3C-carborundum, palladium dopant on a silicon site (Pd_Si), +2 charge state, excluding phonon scattering by free carriers by PBEsol (partly with r2SCAN force constants) + T-matrix and Boltzmann transport (remark: the same calculation in r2SCAN missed its lab check on dopants that give free carriers; the defect's scattering is probably a little low; may not be converged in the phonon mesh; rough, as it's largely extrapolated to long waves; from a small supercell, whose images affect the defect strongly) => phononic thermal conductivity at room temperature with 1 × 10²¹ defects per cubic centimetre 62.6 W/m·K